Calculated properties

PBEsol on HSE06 geometries run on GaN, F_N-Li_Ga, charge +1, spin 1/2, about Cs symmetry, nucleus: Ga with 4 N at 1.93 to 1.94 Å, 1.94 Å from the atom with the most spin (remark: the isotropic part lacks core polarization) finished: isotropic hyperfine parameter a(⁶⁹Ga) = -69.9 MHz, dipolar hyperfine coupling T(⁶⁹Ga) (A∥ = A_iso + 2T) = 2.02 MHz